{"formula": "Ba3Nb4O12", "sg": "Im-3m", "xc": "r²SCAN", "density [g/cm³]": 6.09, "energy above competing phases [meV/atom]": 11, "cohesive energy [eV/atom]": 6.58, "states at Fermi level [per eV per atom]": 0.20}
{"formula": "Ba2Nb5V3O11N", "sg": "Amm2", "xc": "r²SCAN", "density [g/cm³]": 6.62, "energy above competing phases [meV/atom]": 49, "cohesive energy [eV/atom]": 6.47, "states at Fermi level [per eV per atom]": 0.26}
{"formula": "Mn2PdO6", "sg": "Pbcn", "xc": "r2SCAN+U", "density [g/cm³]": 6.03, "energy above competing phases [meV/atom]": 28}
{"formula": "Bi4PtTe3", "sg": "R3m", "xc": "r2SCAN+rVV10", "density [g/cm³]": 9.44, "energy above competing phases [meV/atom]": 172, "cohesive energy [eV/atom]": 3.08, "states at Fermi level [per eV per atom]": 0.103}
{"formula": "Cs2Ge2Te5", "sg": "C2/c", "xc": "r2SCAN+rVV10", "density [g/cm³]": 4.62, "energy above competing phases [meV/atom]": 19, "cohesive energy [eV/atom]": 3.03}
{"formula": "WC-type MoN", "sg": "P-6m2", "xc": "r2SCAN+rVV10", "density [g/cm³]": 9.11, "energy above competing phases [meV/atom]": 129, "cohesive energy [eV/atom]": 5.88, "states at Fermi level [per eV per atom]": 0.52, "experiment": "MoN (hexagonal): density 9.18 g/cm³ (theoretical density)"}
{"formula": "Na2NiSnO4", "sg": "C2/m", "xc": "r2SCAN+U", "density [g/cm³]": 5.32, "energy above competing phases [meV/atom]": 4}
{"formula": "ScZr3C4", "sg": "Pm-3m", "xc": "r²SCAN", "density [g/cm³]": 5.87, "energy above competing phases [meV/atom]": 55, "cohesive energy [eV/atom]": 7.29, "states at Fermi level [per eV per atom]": 0.28}